m-HfO2(001) on a-SiO2, O vacancy (charge +2; 6.2 Å into the amorphous SiO2 from the interface; nearest its centre are Si at 2.1 Å, O at 2.3 Å and O at 2.5 Å) in a stack by PBEsol on HSE06 geometries (remark: atoms' shifts narrowly missed their lab check; one small model of the interface; includes a wider rearrangement of the stack; atoms move off their sites) => change in initial-state O 1s binding energy caused by the defect at one atom 3.6 Å from its centre 0.55 eV, mean defect-induced chemical shift of the oxygen 1s binding energy (initial state, 2 atoms at 3.8 Å from the defect centre) 0.45 eV, change in initial-state Si 2p binding energy caused by the defect at one atom 3.9 Å from its centre 0.17 eV, change in initial-state O 1s binding energy caused by the defect at one atom 3.9 Å from its centre 0.29 eV
amorphous In-Zn mixed oxide with a molar In-to-Zn ratio of 1:2, In atom (bonded to 6 O; 3.64 Å from the defect) at an O vacancy (charge +2; the missing O was bonded to 2 In and 2 Zn; nearest metals Zn at 1.9 Å, In at 1.9 Å, Zn at 2.0 Å, In at 2.5 Å and Zn at 3.0 Å) by r²SCAN (remark: not checked against measurements; a learned potential made the glass; without the cell's charged background, about 0.2 eV higher per unit of positive charge; with the core hole its sign may differ) => ΔEB(In 1s, initial state) with respect to the pristine-film In average 0.48 eV, ΔEB(In 1s, initial state) with respect to the same site in the defect-free cell 0.58 eV